{"compound": "beta-dysprosium dihydride", "method": "DFT-r2SCAN", "average Bader volume per Dy atom [Å3]": 17.0, "average Bader volume per H atom [Å3]": 8.9}
{"compound": "trigonal La2Pd12Sb7 (lanthanum palladium antimonide)", "space_group": "P-3", "method": "DFT-r2SCAN", "average Bader volume per La atom [Å3]": 22.8, "average Bader volume per Pd atom [Å3]": 18.9, "average Bader volume per Sb atom [Å3]": 20.8}
{"compound": "monoclinic C3H15Cl3MnNO3P", "space_group": "P2_1", "method": "r2SCAN+rVV10", "average Bader volume per N atom [Å3]": 12.4, "average Bader volume per H atom [Å3]": 4.2, "average Bader volume per Mn atom [Å3]": 10.7, "average Bader volume per C atom [Å3]": 12.1, "average Bader volume per P atom [Å3]": 4.9, "average Bader volume per O atom [Å3]": 17.2}
{"compound": "orthorhombic strontium hydroxide fluoride (Sr(OH)F)", "space_group": "Pmn2_1", "method": "DFT-r2SCAN", "average Bader volume per Sr atom [Å3]": 17.7, "average Bader volume per O atom [Å3]": 20.5, "average Bader volume per H atom [Å3]": 2.3, "average Bader volume per F atom [Å3]": 17.7}
{"compound": "Mn8Sn2B3", "space_group": "Pmmn", "method": "DFT-r2SCAN", "average Bader volume per Mn atom [Å3]": 11.8, "average Bader volume per Sn atom [Å3]": 22.4, "average Bader volume per B atom [Å3]": 9.4}
{"compound": "Y3Mg3Pt2Al", "space_group": "P-62m", "method": "DFT-r2SCAN", "average Bader volume per Y atom [Å3]": 16.9, "average Bader volume per Mg atom [Å3]": 7.7, "average Bader volume per Pt atom [Å3]": 39.8, "average Bader volume per Al atom [Å3]": 44.4}
{"compound": "tetragonal LaMn2Al2C (lanthanum manganese aluminum carbide)", "space_group": "P4/mmm", "method": "DFT-r2SCAN", "average Bader volume per La atom [Å3]": 21.9, "average Bader volume per Mn atom [Å3]": 15.0, "average Bader volume per Al atom [Å3]": 16.9, "average Bader volume per C atom [Å3]": 12.8}
{"compound": "monoclinic Ca2RhIn intermetallic", "space_group": "Cm", "method": "r2SCAN+rVV10", "average Bader volume per Ca atom [Å3]": 17.4, "average Bader volume per Rh atom [Å3]": 36.4, "average Bader volume per In atom [Å3]": 34.0}
{"compound": "Cs2RbNpO5", "space_group": "Immm", "method": "DFT-r2SCAN", "average Bader volume per Cs atom [Å3]": 34.8, "average Bader volume per Rb atom [Å3]": 27.8, "average Bader volume per Np atom [Å3]": 13.1, "average Bader volume per O atom [Å3]": 16.4}
{"compound": "CsFe2GeI8", "space_group": "P1", "method": "r2SCAN+U+rVV10", "average Bader volume per Cs atom [Å3]": 41.6, "average Bader volume per Fe atom [Å3]": 15.3, "average Bader volume per Ge atom [Å3]": 19.6, "average Bader volume per I atom [Å3]": 49.4}
{"compound": "tetragonal Mg2Ni2H5 (magnesium nickel hydride)", "space_group": "P4/mmm", "method": "DFT-r2SCAN", "average Bader volume per Mg atom [Å3]": 5.6, "average Bader volume per Ni atom [Å3]": 14.5, "average Bader volume per H atom [Å3]": 6.1}
{"compound": "monoclinic V2RuPt intermetallic", "space_group": "C2/m", "method": "DFT-r2SCAN", "average Bader volume per V atom [Å3]": 9.3, "average Bader volume per Ru atom [Å3]": 16.7, "average Bader volume per Pt atom [Å3]": 19.5}
{"compound": "tetragonal Mg3Au4In intermetallic", "space_group": "P4/mmm", "method": "DFT-r2SCAN", "average Bader volume per Mg atom [Å3]": 5.7, "average Bader volume per Au atom [Å3]": 27.4, "average Bader volume per In atom [Å3]": 17.6}
{"compound": "orthorhombic CCuFKO3", "space_group": "Pmc2_1", "method": "r2SCAN+U", "average Bader volume per K atom [Å3]": 18.0, "average Bader volume per Cu atom [Å3]": 10.2, "average Bader volume per C atom [Å3]": 3.6, "average Bader volume per O atom [Å3]": 14.4, "average Bader volume per F atom [Å3]": 14.5}
{"compound": "orthorhombic SrDy2O4 (strontium dysprosium oxide)", "space_group": "Pnma", "method": "DFT-r2SCAN", "average Bader volume per Sr atom [Å3]": 16.3, "average Bader volume per Dy atom [Å3]": 13.5, "average Bader volume per O atom [Å3]": 14.7}
{"compound": "orthorhombic AlGa2Hf3NiRh2", "space_group": "Amm2", "method": "DFT-r2SCAN", "average Bader volume per Hf atom [Å3]": 13.6, "average Bader volume per Ni atom [Å3]": 18.0, "average Bader volume per Rh atom [Å3]": 22.7, "average Bader volume per Ga atom [Å3]": 16.1, "average Bader volume per Al atom [Å3]": 9.5}
{"compound": "cubic Ta3Cu3N (tantalum copper nitride)", "space_group": "Fd-3m", "method": "DFT-r2SCAN", "average Bader volume per Ta atom [Å3]": 14.5, "average Bader volume per Cu atom [Å3]": 13.2, "average Bader volume per N atom [Å3]": 9.5}
{"compound": "Fe2Pt5Ge", "space_group": "Pbam", "method": "DFT-r2SCAN", "average Bader volume per Fe atom [Å3]": 9.7, "average Bader volume per Pt atom [Å3]": 17.2, "average Bader volume per Ge atom [Å3]": 11.5}
{"compound": "orthorhombic SrCa2Ir intermetallic", "space_group": "Cmcm", "method": "DFT-r2SCAN", "average Bader volume per Sr atom [Å3]": 26.3, "average Bader volume per Ca atom [Å3]": 22.5, "average Bader volume per Ir atom [Å3]": 53.2}
{"compound": "monoclinic Ca3Cr2O14Si4", "space_group": "C2/c", "method": "r2SCAN+U", "average Bader volume per Ca atom [Å3]": 12.2, "average Bader volume per Cr atom [Å3]": 7.8, "average Bader volume per Si atom [Å3]": 2.8, "average Bader volume per O atom [Å3]": 14.5}
{"compound": "TaFe4Pt", "space_group": "F-43m", "method": "DFT-r2SCAN", "average Bader volume per Ta atom [Å3]": 13.8, "average Bader volume per Fe atom [Å3]": 11.2, "average Bader volume per Pt atom [Å3]": 19.4}
{"compound": "triclinic Li8Pb2Mn2O11 (lithium lead manganese oxide)", "space_group": "P1", "method": "r2SCAN+U", "average Bader volume per Li atom [Å3]": 3.1, "average Bader volume per Pb atom [Å3]": 18.3, "average Bader volume per Mn atom [Å3]": 7.1, "average Bader volume per O atom [Å3]": 14.5}
{"compound": "Hf6CoRu5", "space_group": "Immm", "method": "DFT-r2SCAN", "average Bader volume per Hf atom [Å3]": 13.1, "average Bader volume per Co atom [Å3]": 16.3, "average Bader volume per Ru atom [Å3]": 21.3}
{"compound": "tetragonal Ba3SrGa intermetallic", "space_group": "P4_2/mnm", "method": "DFT-r2SCAN", "average Bader volume per Ba atom [Å3]": 50.6, "average Bader volume per Sr atom [Å3]": 55.1, "average Bader volume per Ga atom [Å3]": 46.0}
{"compound": "monoclinic Ca2RhTiO6 (calcium rhodium titanium oxide)", "space_group": "P2_1/c", "method": "DFT-r2SCAN", "average Bader volume per Ca atom [Å3]": 11.2, "average Bader volume per Rh atom [Å3]": 10.6, "average Bader volume per Ti atom [Å3]": 6.7, "average Bader volume per O atom [Å3]": 12.0}
{"compound": "rhombohedral Cs3K2CuSb2 (cesium potassium copper antimonide)", "space_group": "R-3m", "method": "r2SCAN+rVV10", "average Bader volume per Cs atom [Å3]": 39.5, "average Bader volume per K atom [Å3]": 24.1, "average Bader volume per Cu atom [Å3]": 23.9, "average Bader volume per Sb atom [Å3]": 60.4}
{"compound": "monoclinic BiP3Se2Y6", "space_group": "C2/m", "method": "DFT-r2SCAN", "average Bader volume per Y atom [Å3]": 15.8, "average Bader volume per Bi atom [Å3]": 39.9, "average Bader volume per P atom [Å3]": 31.6, "average Bader volume per Se atom [Å3]": 33.1}
{"compound": "orthorhombic CaCr2O9P2", "space_group": "Pnma", "method": "r2SCAN+U", "average Bader volume per Ca atom [Å3]": 12.1, "average Bader volume per Cr atom [Å3]": 8.0, "average Bader volume per P atom [Å3]": 2.7, "average Bader volume per O atom [Å3]": 14.4}
{"compound": "monoclinic O5PoRa2", "space_group": "C2/c", "method": "DFT-r2SCAN", "average Bader volume per Ra atom [Å3]": 27.5, "average Bader volume per Po atom [Å3]": 12.3, "average Bader volume per O atom [Å3]": 15.4}
{"compound": "rhombohedral Ba2EuTaO6 (barium europium tantalum oxide)", "space_group": "R-3", "method": "DFT-r2SCAN", "average Bader volume per Ba atom [Å3]": 23.2, "average Bader volume per Eu atom [Å3]": 14.5, "average Bader volume per Ta atom [Å3]": 8.9, "average Bader volume per O atom [Å3]": 14.2}
{"compound": "monoclinic La2CoNi intermetallic", "space_group": "P2_1/m", "method": "DFT-r2SCAN", "average Bader volume per La atom [Å3]": 25.9, "average Bader volume per Co atom [Å3]": 21.6, "average Bader volume per Ni atom [Å3]": 21.5}
{"compound": "rhombohedral Sc2Pd4CuSn intermetallic", "space_group": "R-3m", "method": "DFT-r2SCAN", "average Bader volume per Sc atom [Å3]": 10.1, "average Bader volume per Pd atom [Å3]": 19.6, "average Bader volume per Cu atom [Å3]": 13.6, "average Bader volume per Sn atom [Å3]": 18.8}